Calculations on LaCuOS (space group P4/nmm) with Boltzmann equation in r2SCAN yield an average frequency-normalised phonon linewidth at 300 K (Boltzmann transport, r2SCAN) of 13.51 %.